formula & functional & result \\
\hline
SnS with 10^20 sodium dopant atoms per cubic centimetre, synthesized at 400 °C with the anion share set to 1 & VASP (PBEsol) & log10 of the holes per cm³ 20.00; log10 of the solubility per cm³ 20.31; supersaturation -0.117 eV \\
solid solution of 42 mol% GaAs in AlAs, Be-doped at a level of 10^17.7 cm⁻³, after growth at 590 °C with anion share 0.7 & VASP (PBEsol with hybrid band edges) & log10 of the holes per cm³ 17.59; acceptor level 0.0485 eV; supersaturation -0.396 eV \\